Crystal, Space group, System, Method, Result
cubic K₂Pd₆Si, Fm-3m, (111)-oriented surface, RPBE, E_ads(O) from RPBE 0.66 eV; RPBE Ead(CO) -1.76 eV; RPBE ΔΔE_ads (O − CO) 2.42 eV
LaYTeO6, P212121, -, r2SCAN, bulk modulus B 133 GPa
tetragonal Mg₄Te₃Se, I-42m, (114)-oriented surface, r²SCAN+rVV10, specific surface energy 0.67 J m-2
cubic In₄N₃F₃, I2₁3, -, HSE06, calculated minimum vertical gap between the valence and conduction bands 1.59 eV; calculated Eg^SOC 1.59 eV; mass density 6.60 g/cm^3; energy relative to competing phases 116 meV/atom
Mg2SeS, Pnma, (100) surface, r2SCAN, ionisation energy 6.36 eV
CsCdZn3Ga3Al2Te3Se9, P1, (1-10) surface, r²SCAN+rVV10, specific surface energy 0.50 J m-2
tetragonal BiCuCl₄, P4₁22, -, HSE06, calculated minimum vertical gap between the valence and conduction bands 2.98 eV; calculated Eg^SOC 2.35 eV
CsBiHf2S6, C2/m, -, r²SCAN+rVV10, volume per atom 31.3 A^3/atom